Computed values

DFT-PBEsol gives ordered Hg0.8Cd0.2Se0.2Te0.8 (#160) a volume of 33 Å³ per atom.

DFT-HSE06 gives ordered Mo0.5W1.5Nb (#123) an elastic constant C33 of 478.2 GPa, an elastic constant C44 of 96.20 GPa, a Poisson's ratio (Hill average) of 0.313, a longitudinal speed of sound in a polycrystal of 5.510 km/s, a transverse speed of sound in a polycrystal of 2.874 km/s and an elastic Debye temperature of 377.4 K.

DFT-HSE06 predicts that scheelite-type yttrium orthovanadate has a calculated smallest direct gap of 4.346 eV. In experiments on YVO4 (I41/amd), the band gap is 3.8 eV.

DFT (LDA) gives CuGaZn (#129) a formation energy of 0.0 eV per atom.

DFT-PBEsol gives Ba2Y2O5 (#12) (under uniaxial strain of -1.5% in the [100] direction) a lowest optical phonon at the zone centre (negative if imaginary) of 87.36 cm⁻¹, a mean electronic relative permittivity of 4.303 and a long-wavelength refractive index (mean over directions) of 2.074.

WC predicts that TiNbGe (I4/mmm) has a density of states within about 0.2 eV of the Fermi level of 0.558 states/eV per atom.

GW (G0W0 from r²SCAN) gives Cs4AuAgAs2 (#12) a calculated band gap of 1.7 eV.

PET-OMat-S (machine-learned potential) gives TiMnRhGe (F-43m) (on the lattice of TiMnRhSn) (remark: without LO-TO splitting) a highest zone-center phonon of 199 cm⁻¹.